Q: What does phonons at Γ and the response to a field (r²SCAN+rVV10) give for BiLuTe3 (space group R3m, rhombohedral)?
A: The zero-frequency dielectric constant ε(0) given to AMSET is 31.2 and the effective PO phonon energy ħω_PO is 14 meV.

Task: estimate the phonons at Γ and the response to a field (r²SCAN) result for ordered GaSb0.5P0.5 (space group I-42d, tetragonal).
Answer: zero-frequency dielectric constant ε(0) given to AMSET 14.0 and effective PO phonon energy ħω_PO 39 meV

Task: estimate the phonons at Γ and the response to a field (r²SCAN+rVV10) result for CdI2-type magnesium dibromide.
Answer: zero-frequency dielectric constant ε(0) given to AMSET 5.9 and effective PO phonon energy ħω_PO 38 meV

Q: What does phonons at Γ and the response to a field (r²SCAN) give for lanthanum indium oxide (LaInO3) (space group P63cm, hexagonal)?
A: The zero-frequency dielectric constant ε(0) given to AMSET is 14.3 and the effective PO phonon energy ħω_PO is 60 meV.

Q: What does phonons at Γ and the response to a field (r²SCAN) give for MgS3Zn2 (space group Cmc21, orthorhombic)?
A: The zero-frequency dielectric constant ε(0) given to AMSET is 7.7 and the effective PO phonon energy ħω_PO is 45 meV.

Q: What does phonons at Γ and the response to a field (r²SCAN) give for BaAg2GeS4 (space group P3121)?
A: The zero-frequency dielectric constant ε(0) given to AMSET is 11.3 and the effective PO phonon energy ħω_PO is 21 meV.

Q: What does phonons at Γ and the response to a field (r²SCAN+rVV10) give for Cd3SeTe2 (space group Cc, monoclinic) (temperature: 600, bands: hse06, carriers: holes, doping: 19)?
A: The zero-frequency dielectric constant ε(0) given to AMSET is 10.4 and the effective PO phonon energy ħω_PO is 22 meV.

Q: What does phonons at Γ and the response to a field (r²SCAN+rVV10) give for RhTe6Br3 (space group R-3c)?
A: The zero-frequency dielectric constant ε(0) given to AMSET is 22.1 and the effective PO phonon energy ħω_PO is 15 meV.

Q: What does phonons at Γ and the response to a field (r²SCAN+rVV10) give for ordered ZnTe0.5S0.5 (space group R3m, rhombohedral)?
A: The zero-frequency dielectric constant ε(0) given to AMSET is 10.1 and the effective PO phonon energy ħω_PO is 33 meV.

Task: estimate the phonons at Γ and the response to a field (r²SCAN+rVV10) result for ordered Mg0.2Zn0.8Se (space group I-4, tetragonal) (temperature: 900, bands: hse06, carriers: electrons, doping: 19).
Answer: zero-frequency dielectric constant ε(0) given to AMSET 8.7 and effective PO phonon energy ħω_PO 33 meV

Task: estimate the phonons at Γ and the response to a field (r²SCAN) result for Au4O4Sn (space group P42/n, tetragonal).
Answer: zero-frequency dielectric constant ε(0) given to AMSET 10.4 and effective PO phonon energy ħω_PO 25 meV

Q: What does phonons at Γ and the response to a field (r²SCAN+rVV10) give for ordered Mg0.5Zn0.5Te (space group I-42d, tetragonal) (temperature: 900, bands: hse06, carriers: electrons, doping: 19)?
A: The zero-frequency dielectric constant ε(0) given to AMSET is 8.7 and the effective PO phonon energy ħω_PO is 29 meV.

Task: estimate the phonons at Γ and the response to a field (r²SCAN+rVV10) result for niningerite (magnesium sulphide).
Answer: zero-frequency dielectric constant ε(0) given to AMSET 13.8 and effective PO phonon energy ħω_PO 51 meV

Q: What does phonons at Γ and the response to a field (r²SCAN) give for KLiO (space group Cmce, orthorhombic) (temperature: 300, bands: hse06, carriers: electrons, doping: 19)?
A: The zero-frequency dielectric constant ε(0) given to AMSET is 9.3 and the effective PO phonon energy ħω_PO is 42 meV.

Task: estimate the phonons at Γ and the response to a field (r²SCAN+rVV10) result for S2Sb2Se (space group R-3m, rhombohedral).
Answer: zero-frequency dielectric constant ε(0) given to AMSET 193.5 and effective PO phonon energy ħω_PO 28 meV

Task: estimate the phonons at Γ and the response to a field (r²SCAN) result for chalcopyrite lithium aluminum ditelluride.
Answer: zero-frequency dielectric constant ε(0) given to AMSET 7.7 and effective PO phonon energy ħω_PO 40 meV

Task: estimate the phonons at Γ and the response to a field (r²SCAN+rVV10) result for Ba3P4Sn2 (space group P21/c, monoclinic).
Answer: zero-frequency dielectric constant ε(0) given to AMSET 17.4 and effective PO phonon energy ħω_PO 27 meV

Task: estimate the phonons at Γ and the response to a field (r²SCAN+rVV10) result for Cu2HgSiS4 (space group Pmn21).
Answer: zero-frequency dielectric constant ε(0) given to AMSET 12.2 and effective PO phonon energy ħω_PO 20 meV

Task: estimate the phonons at Γ and the response to a field (r²SCAN) result for AlCuSSe (space group Cc, monoclinic) (temperature: 600, bands: hse06, carriers: holes, doping: 19).
Answer: zero-frequency dielectric constant ε(0) given to AMSET 8.4 and effective PO phonon energy ħω_PO 46 meV

Q: What does phonons at Γ and the response to a field (r²SCAN+U+rVV10) give for CaCu2O4 (space group I41/a, tetragonal)?
A: The zero-frequency dielectric constant ε(0) given to AMSET is 11.3 and the effective PO phonon energy ħω_PO is 50 meV.

Task: estimate the phonons at Γ and the response to a field (r²SCAN+rVV10) result for tin(II) sulfide (SnS) (space group Pnma, orthorhombic) (temperature: 300, carriers: holes, doping: 19).
Answer: zero-frequency dielectric constant ε(0) given to AMSET 27.6 and effective PO phonon energy ħω_PO 32 meV

Q: What does phonons at Γ and the response to a field (r²SCAN) give for AgZnGaSe3 (space group C2221) (temperature: 600, bands: hse06, carriers: electrons, doping: 19)?
A: The zero-frequency dielectric constant ε(0) given to AMSET is 10.3 and the effective PO phonon energy ħω_PO is 28 meV.

Q: What does phonons at Γ and the response to a field (r²SCAN+rVV10) give for ScInTe3 (space group Cmc21)?
A: The zero-frequency dielectric constant ε(0) given to AMSET is 15.0 and the effective PO phonon energy ħω_PO is 25 meV.

Task: estimate the phonons at Γ and the response to a field (r²SCAN) result for calcium scandium oxide (CaSc2O4) (space group Pnma, orthorhombic).
Answer: zero-frequency dielectric constant ε(0) given to AMSET 20.1 and effective PO phonon energy ħω_PO 77 meV

Q: What does phonons at Γ and the response to a field (r²SCAN) give for Cd2SbBr (space group I-42d)?
A: The zero-frequency dielectric constant ε(0) given to AMSET is 13.0 and the effective PO phonon energy ħω_PO is 13 meV.

Task: estimate the phonons at Γ and the response to a field (r²SCAN) result for Ag2Ga2S3Se (space group C2, monoclinic) (temperature: 600, bands: hse06, carriers: holes, doping: 19).
Answer: zero-frequency dielectric constant ε(0) given to AMSET 9.5 and effective PO phonon energy ħω_PO 32 meV

Task: estimate the phonons at Γ and the response to a field (r²SCAN+rVV10) result for NaMgBO3 (space group C2/c).
Answer: zero-frequency dielectric constant ε(0) given to AMSET 7.6 and effective PO phonon energy ħω_PO 68 meV

Task: estimate the phonons at Γ and the response to a field (r²SCAN) result for AsGePZn (space group Cc, monoclinic) (temperature: 300, bands: hse06, carriers: holes, doping: 19).
Answer: zero-frequency dielectric constant ε(0) given to AMSET 13.4 and effective PO phonon energy ħω_PO 38 meV

Task: estimate the phonons at Γ and the response to a field (r²SCAN) result for GaInO5Zn2 (space group P63/mmc, hexagonal).
Answer: zero-frequency dielectric constant ε(0) given to AMSET 10.3 and effective PO phonon energy ħω_PO 65 meV

Q: What does phonons at Γ and the response to a field (r²SCAN) give for Cd3O2S (space group Cc)?
A: The zero-frequency dielectric constant ε(0) given to AMSET is 11.7 and the effective PO phonon energy ħω_PO is 47 meV.

Q: What does phonons at Γ and the response to a field (r²SCAN) give for ordered Mg0.75Cd0.25S (space group Pmn21, orthorhombic) (temperature: 900, bands: hse06, carriers: holes, doping: 19)?
A: The zero-frequency dielectric constant ε(0) given to AMSET is 6.9 and the effective PO phonon energy ħω_PO is 46 meV.

Task: estimate the phonons at Γ and the response to a field (r²SCAN) result for GeMg2P4Pb (space group I-4, tetragonal).
Answer: zero-frequency dielectric constant ε(0) given to AMSET 12.7 and effective PO phonon energy ħω_PO 35 meV